r2SCAN meta-GGA gives aluminum on Ru sites in the RuAl(110) / Si-terminated 3C-SiC(111) coincidence interface (antisite coverage of 1 per 1.64 nm², lattice matching 13:20 (surface cells), θ = 16.1°, ε(SiC) = 0.8%, -1.3%) (remark: not checked against measurements; an idealized interface, with no sites tried inside the SiC; the host has moments that may be an artifact) an E_seg,min (from a substitutional site in bulk RuAl, negative if bound) of -0.42 eV.
CCSD(T)//ωB97X-D3(BJ) gives the gas-phase ion-pair dissociation e⁻ + SnH3(OH) → SnH2(OH)⁺ + H⁻ + e⁻ (remark: not checked against measurements) a thermochemical onset at 0 K of 9.92 eV.
PBEsol ΔSCF on HSE06 geometries predicts that an O atom (bonded to 3 Al at 1.78 to 1.94 Å; 6.0 Å into the amorphous Al2O3 from the interface) in a stack of Al2O3 on In-terminated InP(001) (remark: atoms' shifts narrowly missed their lab check; one small model of the interface) has an O 1s XPS peak shift towards higher binding energy from the average position inside the amorphous Al2O3 of 0.55 eV, an initial-state O 1s core-level shift with respect to the average line position inside the a-Al2O3 of 0.55 eV and a total minus initial-state O 1s core-level shift (both relative to the mean line inside the amorphous Al2O3) of 0.00 eV.
r2SCAN with HSE06 band edges gives a Zn interstitial (Zn(i)) in A-La2O3 (growth conditions chosen to minimise the dopant's formation energy, Zn chemical potential 0 eV referenced to the element) (remark: a lower state may be missing; not checked against measurements) a defect formation energy ΔHD,q (q = +2, EF = EV) of -2.95 eV, a defect formation energy ΔHD,q (q = +1, EF = EV) of 0.68 eV, a defect formation energy ΔHD,q (q = 0, EF = EV) of 4.13 eV, a defect formation energy ΔHD,q (q = -1, EF = EV) of 9.06 eV, a defect formation energy ΔHD,q (q = -3, EF = EV) of 18.15 eV and a defect formation energy ΔHD,q (q = -4, EF = EV) of 23.41 eV.